TlGdSe2 (R-3m): theory against experiment

Lattice thermal conductivity at 300 K. Calculations give 1.6 W/(m K) with r²SCAN+rVV10. In the lab it is 1.3 W/(m K) (thermal conductivity, lattice part).

Lattice constant a. Calculations give 4.149 Å with GGA-PBEsol. Measurements give 4.23 Å (α-NaFeO2 type).

Lattice constant c. Calculations give 22.77 Å with GGA-PBEsol. Experiment gives 23.13 Å (α-NaFeO2 type).